DFT results

tetragonal platinum monosulfide / G₀W₀@r²SCAN (with r²SCAN's spin-orbit coupling added) / calculated minimum direct band gap (G0W0+SOC): 1.36 eV / calculated difference between the direct and fundamental band gaps (G0W0+SOC): 0.02 eV
cubic BZO / G₀W₀@r²SCAN (with r²SCAN's spin-orbit coupling added) / calculated minimum direct band gap (G0W0+SOC): 5.41 eV / calculated difference between the direct and fundamental band gaps (G0W0+SOC): 0.28 eV
orthorhombic InGa<sub>2</sub>N<sub>3</sub> (No. 36) / G₀W₀@r²SCAN (with r²SCAN's spin-orbit coupling added) / calculated minimum direct band gap (G0W0+SOC): 2.27 eV / calculated difference between the direct and fundamental band gaps (G0W0+SOC): 0.00 eV
tetragonal Th<sub>3</sub>GeO<sub>8</sub> (No. 125) / G₀W₀@r²SCAN (with r²SCAN's spin-orbit coupling added) / calculated minimum direct band gap (G0W0+SOC): 6.85 eV / calculated difference between the direct and fundamental band gaps (G0W0+SOC): 0.00 eV
half-Heusler titanium cobalt antimonide (No. 216) / G₀W₀@r²SCAN (with r²SCAN's spin-orbit coupling added) / calculated minimum direct band gap (G0W0+SOC): 1.88 eV / calculated difference between the direct and fundamental band gaps (G0W0+SOC): 0.57 eV
α-strontium germanate / G₀W₀@r²SCAN (with r²SCAN's spin-orbit coupling added) / calculated minimum direct band gap (G0W0+SOC): 6.49 eV / calculated difference between the direct and fundamental band gaps (G0W0+SOC): 0.06 eV
monoclinic ZnIn<sub>2</sub>Ga<sub>2</sub>As<sub>4</sub>Te (No. 8) / G₀W₀@r²SCAN (with r²SCAN's spin-orbit coupling added) / calculated minimum direct band gap (G0W0+SOC): 0.85 eV / calculated difference between the direct and fundamental band gaps (G0W0+SOC): 0.00 eV
monoclinic Ca<sub>2</sub>InGa<sub>2</sub>Si<sub>3</sub>O<sub>12</sub>F (No. 11) / G₀W₀@r²SCAN (with r²SCAN's spin-orbit coupling added) / calculated minimum direct band gap (G0W0+SOC): 6.79 eV / calculated difference between the direct and fundamental band gaps (G0W0+SOC): 0.04 eV
rhombohedral BTO / G₀W₀@r²SCAN (with r²SCAN's spin-orbit coupling added) / calculated minimum direct band gap (G0W0+SOC): 4.38 eV / calculated difference between the direct and fundamental band gaps (G0W0+SOC): 0.31 eV
orthorhombic HgIn<sub>2</sub>Te<sub>4</sub> (No. 19) / G₀W₀@r²SCAN (with r²SCAN's spin-orbit coupling added) / calculated minimum direct band gap (G0W0+SOC): 1.08 eV / calculated difference between the direct and fundamental band gaps (G0W0+SOC): 0.00 eV
tetragonal Cd<sub>4</sub>BeTe<sub>5</sub> (No. 119) / G₀W₀@r²SCAN (with r²SCAN's spin-orbit coupling added) / calculated minimum direct band gap (G0W0+SOC): 1.82 eV / calculated difference between the direct and fundamental band gaps (G0W0+SOC): 0.00 eV
chalcopyrite CdGeP2 (I-42d) / G₀W₀@r²SCAN (with r²SCAN's spin-orbit coupling added) / calculated minimum direct band gap (G0W0+SOC): 1.65 eV / calculated difference between the direct and fundamental band gaps (G0W0+SOC): 0.00 eV
monoclinic BPON<sub>2</sub> (No. 9) / G₀W₀@r²SCAN / calculated minimum direct band gap (G0W0+SOC): 6.99 eV / calculated difference between the direct and fundamental band gaps (G0W0+SOC): 0.20 eV
tetragonal Sr<sub>8</sub>As<sub>5</sub>Br (No. 82) / G₀W₀@r²SCAN (with r²SCAN's spin-orbit coupling added) / calculated minimum direct band gap (G0W0+SOC): 2.19 eV / calculated difference between the direct and fundamental band gaps (G0W0+SOC): 0.00 eV
Ga2SbAs (Pmn21) / G₀W₀@r²SCAN (with r²SCAN's spin-orbit coupling added) / calculated minimum direct band gap (G0W0+SOC): 0.43 eV / calculated difference between the direct and fundamental band gaps (G0W0+SOC): 0.00 eV
trigonal RbPbAu<sub>3</sub>Si<sub>2</sub>Te<sub>6</sub> (No. 149) / G₀W₀@r²SCAN (with r²SCAN's spin-orbit coupling added) / calculated minimum direct band gap (G0W0+SOC): 1.83 eV / calculated difference between the direct and fundamental band gaps (G0W0+SOC): 0.10 eV
BeSiSb2 (I-42d) / G₀W₀@r²SCAN (with r²SCAN's spin-orbit coupling added) / calculated minimum direct band gap (G0W0+SOC): 1.31 eV / calculated difference between the direct and fundamental band gaps (G0W0+SOC): 0.40 eV
orthorhombic Sr<sub>3</sub>As<sub>4</sub> (No. 43) / G₀W₀@r²SCAN (with r²SCAN's spin-orbit coupling added) / calculated minimum direct band gap (G0W0+SOC): 1.58 eV / calculated difference between the direct and fundamental band gaps (G0W0+SOC): 0.27 eV
trigonal Mg<sub>3</sub>Al<sub>2</sub>N<sub>4</sub> (No. 164) / G₀W₀@r²SCAN / calculated minimum direct band gap (G0W0+SOC): 3.61 eV / calculated difference between the direct and fundamental band gaps (G0W0+SOC): 0.00 eV
orthorhombic Zn<sub>5</sub>BeSe<sub>4</sub>Br<sub>4</sub> (No. 16) / G₀W₀@r²SCAN (with r²SCAN's spin-orbit coupling added) / calculated minimum direct band gap (G0W0+SOC): 3.28 eV / calculated difference between the direct and fundamental band gaps (G0W0+SOC): 0.00 eV
Ca2GeTeO7 (Imma) / G₀W₀@r²SCAN (with r²SCAN's spin-orbit coupling added) / calculated minimum direct band gap (G0W0+SOC): 5.01 eV / calculated difference between the direct and fundamental band gaps (G0W0+SOC): 0.44 eV
tetragonal In<sub>5</sub>AsP<sub>4</sub> (No. 82) / G₀W₀@r²SCAN (with r²SCAN's spin-orbit coupling added) / calculated minimum direct band gap (G0W0+SOC): 1.19 eV / calculated difference between the direct and fundamental band gaps (G0W0+SOC): 0.00 eV
tetragonal Sr<sub>4</sub>As<sub>2</sub>O (No. 139) / G₀W₀@r²SCAN (with r²SCAN's spin-orbit coupling added) / calculated minimum direct band gap (G0W0+SOC): 2.38 eV / calculated difference between the direct and fundamental band gaps (G0W0+SOC): 0.06 eV
MgZnO2 (P-6m2) / G₀W₀@r²SCAN (with r²SCAN's spin-orbit coupling added) / calculated minimum direct band gap (G0W0+SOC): 4.44 eV / calculated difference between the direct and fundamental band gaps (G0W0+SOC): 0.77 eV